First-principles data

formula & symmetry & theory & remark & energy of formation [eV per atom] \\
\hline
TaNbV$_{2}$O$_{10}$ & Amm2 & PBEsol & - & -2.51 \\
Ag$_{4}$Sn & C2/m & r²SCAN & - & 0.02 \\
Cd2SnPbPSb3 & P1 & PET-OMat-S (machine-learned potential) & - & 0.03 \\
CsPS$_{3}$ & Immm & r2SCAN+D3(BJ) & doubtful: it includes the strain energy of another functional's geometry & -0.90 \\
SrRuSi$_{3}$ & I4mm & PBEsol & - & -0.50 \\
CdPt$_{5}$As & P4/mmm & PET-OMat-S (machine-learned potential) & - & -0.24 \\
Cs5AuO2Se & P4/mmm & LDA & - & -1.19 \\
TaRhNi & P63/mmc & RPA@r2SCAN & doubtful: it includes the strain energy of another functional's geometry & -0.39 \\
Cs$_{3}$Br$_{2}$Cl & Cmcm & r²SCAN & - & -2.14 \\
Ag$_{5}$ScF$_{8}$ & C2/m & PET-MAD-S 1.6 (machine-learned potential) & - & -2.02 \\
Al$_{2}$Si$_{2}$S$_{3}$O$_{3}$ & P1 & HSE06 & - & -1.72 \\
Zr$_{2}$TiZn & P4/mmm & WC & - & -0.13 \\